Crystal & Space group & Case & Theory & Remark & Result \\
\hline
monoclinic hafnia & - & complex of titanium on the hafnium site and a lithium interstitial defect, charge 0, spin 1/2, about C1 symmetry, nucleus: O with 1 Ti at 2.12 Å and 3 Hf at 2.13 to 2.22 Å, 2.12 Å from the atom with the most spin & PBEsol on HSE06 geometries & - & ¹⁷O isotropic hyperfine coupling constant 2.40 MHz; ¹⁷O anisotropic hfi parameter (A∥ − a)/2 -1.95 MHz; oxygen-17 quadrupole coupling constant (QCC) 0.86 MHz; ∫(ρ↑ − ρ↓) dV over the atom's Voronoi cell 0.016 electrons \\
Ge- and Sn-codoped o-ZrO2 (Pca2₁), Ge at 3.12% and Sn at 3.12% of the cation sublattice & - & zero stress, single Zr30GeSnO64 SQS, single domain, axis 1 ∥ long axis, axis 3 ∥ P (fluorite reference) & r2SCAN+rVV10 & not checked against measurements & elastic stiffness constant C44 83 GPa; elastic stiffness constant C55 74 GPa; elastic stiffness constant C66 113 GPa \\
indium(III) phosphide & - & cadmium on the indium site, charge -1, atom: In with 4 P at 2.53 to 2.57 Å, 4.2 Å from the defect & r2SCAN ΔSCF & such values missed their lab check, which had only other elements; one k-point can split like atoms by about 0.3 eV & In 3d BE shift vs. pristine crystal -0.29 eV; initial-state In 3d binding-energy shift with respect to the pristine crystal -0.29 eV; core-hole screening component of the indium 3d XPS chemical shift vs. the defect-free crystal 0.00 eV \\
clean β-Ga2O3(010) slab & - & F atom (in F3Si; bonded to Si, and to Ga of the surface) of reacted SiF4 (split into F3Si (on Ga and O) and F (on Ga)), surface coverage 0.73 nm⁻² & PBEsol ΔSCF on r2SCAN+rVV10 geometries & not checked against measurements; the surface is metastable, as it has a lower form; other products may be lower & F 1s core-level shift (CLS) from the line of F bound to Si in gas-phase SiF4 -0.84 eV \\
otherwise clean 1 ML Ge/Si(001)-(2×1) & - & reaction SiHCl* → SiH* + Cl* (decomposition of an adsorbed fragment; the group's Cl moves to a surface Ge atom that is three or more bonds from its site) bridging neighbouring atoms of two dimers in one row (Ge and Ge), cell cross-section 2.36 nm² parallel to the surface & RPBE//r2SCAN+rVV10 & not checked against measurements; the reference surface relaxed to a lower form & reaction energy, E(products) − E(reactants) 0.32 eV \\
bare TiO2 rutile (110) surface & - & S atom (in SH; bonded to H, and to Ti of the surface; accepting an H bond from O) of the adsorbed product of the step H2S → SH* + H* (H2S dissociates at a bond to H), surface coverage 0.87 nm⁻² & r2SCAN+rVV10 & the product may have lower forms & S-H bond distance 1.34 Å; adsorbate–surface S–Ti bond length 2.36 Å; H···A contact length of the accepted hydrogen bond (D = O) 2.33 Å; vertical position with respect to the top non-H surface atom prior to adsorption 1.3 Å \\
polar o-ZrO2 with 12.5% of the cations replaced by Al and 3.12% of the O sites left vacant as compensation & - & (001) film, biaxial strain ε = +2%, one quasi-random cation arrangement in a Zr28Al4O62 cell & HSE06 on r2SCAN+rVV10 geometries & not checked against measurements; the polar phase is strongly distorted; a more distorted form of the stress-free polar phase is lower & computed band gap (counting any defect levels) 5.23 eV \\
Se-doped 2H-WS2 (P63/mmc) with 2.08% of S sites substituted (7.7×10²⁰ cm⁻³) & - & bulk layered compound, periodic impurities in the neutral charge state, lattice vectors from r2SCAN+rVV10 before doping, SOC off & r2SCAN on r2SCAN+rVV10 geometries & not checked against measurements & conduction band velocity renormalization v/v_undoped at the nominal Fermi level for one electron per dopant (corrected for Brillouin-zone folding) 1; unfolded CB spectral weight at E_F assuming 1 e⁻ per dopant 100 %; proportion of conduction-band wavefunction weight on Se sites at E_F assuming one electron per dopant 0.7 %; percentage contribution of the replaced atom to the undoped conduction band, at the level it would fill to if each dopant gave one electron 0.5 % \\
a-InZnO (In:Zn = 1:3) & - & O atom (bonded to 3 In and 1 Zn; 3.60 Å from the defect) at an O vacancy holding one H (charge +1; as H on metal; the missing O was bonded to 3 In and 1 Zn; nearest metals In at 2.0 Å, In at 2.3 Å, Zn at 2.6 Å, In at 2.7 Å and In at 3.6 Å) & HSE06 on r2SCAN geometries & such values missed their lab check; a learned potential made the glass & ¹⁷O quadrupole coupling constant (C_Q) -1.93 MHz \\
silicon carbodiimide nitride & Aea2 & ruthenium interstitial defect & DD-RSH-CAM & a lower state may be missing; less sure for a partly filled d or f shell; the carriers may be the host's own; a charge may not be stable; this method missed its lab check & E(+2/+3) - E_VBM 0.76 eV; E_CBM - E(+2/+3) 6.69 eV; E(-4/-2) - E_VBM 6.24 eV; E_CBM - E(-4/-2) 1.21 eV \\
zinc telluride & - & boron on the zinc site, charge state +1, free-carrier scattering neglected & r2SCAN + T-matrix and Boltzmann transport & this method missed its lab check on dopants that give free carriers; the defect's scattering is probably a little low & concentration of defects at which the phonon thermal conductivity at 300 K falls by 10% 3.4e+19 cm^-3; concentration of defects at which the phonon thermal conductivity at 300 K falls by 50% 5.2e+20 cm^-3 \\
reaction SiCH3* → CH3* + Si* on Co/Si-terminated CoSi(100) precovered with 6.8 N per nm² & - & 1.17 nm² of surface per periodic cell & harmonic transition-state theory on optB88-vdW//rev-vdW-DF2 & the same calculation in rev-vdW-DF2 missed its lab check on clean surfaces' barriers; the surface itself rearranges; the layer rearranges into a lower form than its reference; the layer has a lower arrangement that the search missed; counts from the reactant's rearranged layer; may include a further rebuilding of the surface & log10 of the forward rate coefficient in s⁻¹ at 200 °C 1.3; log10 of the forward rate coefficient in s⁻¹ at 300 °C 3.3; log10 of the forward rate coefficient in s⁻¹ at 400 °C 4.7 \\